Calculations on an isolated H2S molecule on unsupported graphene with a V_6 pore (one hexagon removed) terminated by 6 H atoms, one per edge atom with rev-vdW-DF2 on r²SCAN+rVV10 geometries (remark: r2SCAN+rVV10 missed its lab check on the few such cases measured; partly strain, at r2SCAN+rVV10's lattice constant) yield a permeation TS energy (gas-phase reference) of 2.75 eV and an E_a for membrane permeation (from the physisorbed state) of 3.03 eV.
Calculations on one CO molecule on free-standing monolayer h-BN with a ten-atom hole (two fused rings) whose 8 rim atoms each carry one H (the relaxed defect's two sides differ, and one is called the upper) with RPBE-D3(0) on r²SCAN+rVV10 geometries (remark: r2SCAN+rVV10 missed its lab check on the few such cases measured; partly strain, at r2SCAN+rVV10's lattice constant; only a gas that has settled in a well meets a barrier) yield a permeation TS energy (gas-phase reference) of -0.036 eV.